SrZn₃ in R3̄m, rhombohedral by MACE-MPA-0 (machine-learned potential) => lowest optical-branch frequency at the BZ center (negative for an imaginary mode) 53.33 cm⁻¹
Y2NiAs2 in P63/mmc, Sc substituting for Y, 1 in 12 by PBEsol => lattice parameter a 4.050 Å, length of lattice vector c 13.88 Å, avg. dopant–NN distance (9 neighbors) 2.821 Å, per-atom volume change ΔV/V0 -1.433 %
MgLaPd₂Zn in I4̄m2, tetragonal, neutral antisite zinc on the palladium sublattice, 25-atom simulation cell, with respect to the elemental phases by r2SCAN+SOC (remark: doubtful: it includes the strain energy of another functional's geometry) => E_form 1.02 eV
(110)-oriented MnRuNiAl surface in F4̄3m, cubic, t_film = 4.1 Å by HSE06 => calculated Eg 0.00 eV